Q: What does DFT (r2SCAN) give for SbAlPAs (#8)?
A: The atomic volume is 24 Å3/atom.